Compound  Symmetry  Functional  Result
In2GaAl3Sb6  P3m1  SOGGA  energy of formation -0.01 eV/atom
Li2Cu3Ni3  Fmmm  DFT-PBEsol  volume 10.8 Å³/atom
As2SSe2  R-3m  rev-vdW-DF2  elastic constant C13 20.62 GPa; elastic constant C33 39.72 GPa; elastic constant C44 19.15 GPa; Poisson's ratio (Hill average) 0.228
E-phase TiNiSi  -  DFT (LDA)  density of states within about 0.4 eV of the Fermi level 0.512 states/eV per atom